First-principles data

ordered Hf0.5Ti0.5As (No. 164) / r²SCAN / ω_p: 3.48 eV / square root of the mean-square Fermi velocity: 3.67 ×10⁵ m/s / electrical resistivity times electron MFP: 15.8 ×10⁻¹⁶ Ω m² / lowest Drude plasma frequency: 3.01 eV / maximum plasma frequency: 4.28 eV / figure of merit ρλ along the optimal transport axis: 11.3 ×10⁻¹⁶ Ω m²
Sr2MgWO6 (C2/m) / r²SCAN / magnitude of C_Q(Mg): 0.507 MHz / highest NQR transition frequency for Mg: 0.143 MHz / electric field gradient V_zz at W: 1.74 ×10²¹ V/m² / W quadrupolar asymmetry parameter η_Q: 0.38